Calculated properties

Q: What does PET-MAD-S 1.6 (machine-learned potential) give for an isolated sheet of Hf2S2TeSe (remark: doubtful: the cell and its end members may not have kept one structure)?
A: The energy of mixing from HfSSe and HfSTe as such sheets is -1.091 meV/atom.